crystal; system; theory; shortest F–Ti distance between the molecule and the surface (F in the molecule, Ti in the surface) [Å]; shortest O–Ti distance between the molecule and the surface (O in the molecule, Ti in the surface) [Å]; precursor Mo height above the top non-hydrogen atom of the undisturbed layer [Å]; q_Bader of the adsorbed molecule [e]
bare (100) face of TiN; "MoOF4 adsorbed on a full inhibitor layer of aniline (bound by aniline → C6H6N* + ½ H2; 4.5 per nm²), less one molecule per cell,, surface cell area 1.78 nm²"; r2SCAN+rVV10; 1.92; 1.83; -2.7; -1.44